{"formula": "SiO2/Si(111) interface", "case": "Si atom (bonded to 3 O at 1.61 to 1.63 Å and 1 Si at 2.33 Å; 1.2 Å from the defect's centre; 2.3 Å into the amorphous SiO2 from the interface) at an O vacancy (charge 0; 2.5 Å into the amorphous SiO2 from the interface) in a stack", "xc": "HSE06 hybrid DFT", "remark": "one small model of the interface", "silicon partial atomic charge (IAO scheme, ground state) [e]": 1.39}
{"formula": "HfO2 on SiO2/Si(001)", "case": "Si atom (bonded to 2 O at 1.59 to 1.60 Å, 1 H at 1.65 Å and 1 Si at 2.30 Å; bonded to the added H; 0.2 Å into the Si from the Si/SiO2 interface at the channel's upper face) at interstitial H (charge +1; 0.9 Å into the Si from the Si/SiO2 interface at the channel's upper face) in a stack", "xc": "HSE06 hybrid DFT", "remark": "one small model of the interface", "silicon partial atomic charge (IAO scheme, ground state) [e]": 1.29}
{"formula": "Si3N4/Si(001) interface", "case": "Si atom (bonded to 4 Si at 2.32 to 2.37 Å; 3.2 Å from the defect's centre; 7.9 Å into the Si from the other interface) at interstitial H (charge +1; 8.3 Å into the Si from the interface) in a stack", "xc": "HSE06 hybrid DFT", "remark": "one small model of the interface", "silicon partial atomic charge (IAO scheme, ground state) [e]": -0.01}
{"formula": "a-SiO2/a-InGaZnO4 stack (model 2)", "case": "Si atom (bonded to 1 F at 1.57 Å and 3 O at 1.59 to 1.61 Å; bonded to the added F; 3.7 Å into the amorphous SiO2 from the interface) at an O vacancy with added 2 F (charge 0; 5.3 Å into the amorphous SiO2 from the interface) in a stack", "xc": "HSE06 hybrid DFT", "remark": "one small model of the interface", "silicon partial atomic charge (IAO scheme, ground state) [e]": 1.89}